Simulation summary

* Si3N4 (amorphous, surface NH2: 4.3 nm⁻², surface NH: 4.3 nm⁻²), etch step (*N)2(*NH)Si(NH2) + HF(g) + NH3(g) → (*N)2(*NH)SiF + NH3(g) + NH3(g) (HF replacing NH2, with NH3 as the proton's relay), Si center with Si-N distances of 1.71, 1.71, 1.81 and 1.85 Å before reaction, 1.71 Å bond cleaved, 1.16 nm² simulation cell: r2SCAN+rVV10 (remark: this method missed its lab check on barriers; its edge-sharing tetrahedra may be unusually reactive; one patch of a glass that a learned potential made; one site of one small amorphous model; the surface is metastable, as it has a lower form) transition-state energy relative to the separated reactants -0.53 eV, backward barrier from the surface-bound products 1.25 eV